Simulation summary

Formula; Space group; Method; Result
CoF6K2Mg; P4/mmm, tetragonal; r2SCAN+U shifted to the HSE06 gap; "absorption threshold for vertical transitions at α = 1 μm⁻¹ 6.49 eV; computed offset of the absorption onset above the band gap 1.38 eV; absorption threshold for vertical transitions at α = 10 μm⁻¹ 7.41 eV; direct-transition absorption coefficient α(589 nm) 0.00 per μm; ideal solar cell efficiency for a 0.5 μm thick absorber with direct absorption only 0.0 %"
Rb3(B12H12)Cl; R-3m; r2SCAN shifted to the HSE06 gap; "absorption threshold for vertical transitions at α = 1 μm⁻¹ 6.56 eV; computed offset of the absorption onset above the band gap 0.14 eV; absorption threshold for vertical transitions at α = 10 μm⁻¹ 7.39 eV; direct-transition absorption coefficient α(589 nm) 0.00 per μm; ideal solar cell efficiency for a 0.5 μm thick absorber with direct absorption only 0.0 %"
AlNOZn; Pmc21, orthorhombic; DFT-HSE06; computed band gap 3.44 eV
O5UW; P2221, orthorhombic; r2SCAN+U; "electron occupation of the 2p subshell per oxygen atom 4.7; occupied O 2p band centre relative to the VBM -4.58 eV"
IrO6Sr2Zr; I4/m, tetragonal; DFT-HSE06; computed band gap 0.24 eV
H3O16P4W2; P1, triclinic; r2SCAN+U shifted to the HSE06 gap; "long-wavelength index of refraction 1.85; clamped-ion dielectric permittivity ε(∞) 3.44; optical constant n at 589 nm 1.87; optical birefringence (λ → ∞) 0.111; optical birefringence at 589 nm 0.314; absorption threshold for vertical transitions at α = 1 μm⁻¹ 1.47 eV"
Cd2PoSe; P-4m2, tetragonal; r2SCAN+rVV10; effective mass of electrons 0.04 m_e
CeZn5; P6/mmm, hexagonal; DFT-r2SCAN; ρλ product along the least favorable axis 23.6 ×10⁻¹⁶ Ω m²